[r2SCAN+rVV10] Zr(NMe2)4 adsorbed on bare Rh(111), coverage 1.01 per nm², intact: d_min(Zr_ads-Rh_surf) = 2.77 Å, d_min(N_ads-Rh_surf) = 2.16 Å, largest change in Zr-N bond length on adsorption = 0.107 Å, largest change in C-N bond length on adsorption = 0.021 Å, largest change in C-H bond length on adsorption = 0.012 Å